DFT-r2SCAN gives NbMoN₂ in P3̄m1, No. 164 an average volume per atom of 10.4 A^3/atom. DFT-PBEsol gives Y₄Au₄SiGe₃ in Cm, No. 8 an average volume per atom of 20.1 A^3/atom.